| Compound | Case | Functional | Shortest Zn-Ir bond length between adsorbate and surface [Å] | Shortest C-Ir bond length between adsorbate and surface [Å] |
|---|---|---|---|---|
| ZnMe2 adsorbed on Ir(111), with a quarter layer of O in fcc hollows (2×2) | coverage 0.98 per nm², reacted: split into ZnCH3 (on Ir) and CH3 (on Ir), 1 Zn-C bond opened | r2SCAN+rVV10 | 2.59 | 2.10 |